trigonal Mo₄S₃Se₃Te₂ [P3m1, trigonal] by PET-OMat-S+D3(BJ) (machine-learned potential) -> formation energy -0.66 eV/atom
TaNbSi2 [Immm] by PET-OMat-S (machine-learned potential) -> formation energy -0.26 eV/atom